formula & space group & case & method & remark & net spin on the atom (in its Voronoi cell) [electrons] \\
\hline
Si & - & Fe_i-Al_Si complex, charge 0, spin 3/2, about Cs symmetry, nucleus: Si with 3 Si at 2.35 to 2.36 Å, 1 Al at 2.49 Å and 1 Fe at 2.68 Å, 2.68 Å from the atom with the most spin & DD-PBE0 on HSE06 geometries & - & 0.046 \\
monoclinic HfO2 & #14 & P_O, charge 0, spin 1/2, on the O site with 3 Hf at a mean 2.08 Å, about C1 symmetry, nucleus: P with 4 Hf at 2.42 to 2.78 Å and 3 O at 2.59 to 2.76 Å, part of the defect and with the most spin & r²SCAN on HSE06 geometries & this charge is never the stable one & 0.613 \\
4H-SiC & - & V_C-Cl_C complex, 4H polytype, charge +2, spin 1/2, on the quasi-cubic site of C and the quasi-cubic site of C, about C1 symmetry, nucleus: Si with 3 C at 1.87 to 1.91 Å and 1 Si at 2.62 Å, 3.2 Å from the atom with the most spin & r²SCAN on HSE06 geometries & - & 0.189 \\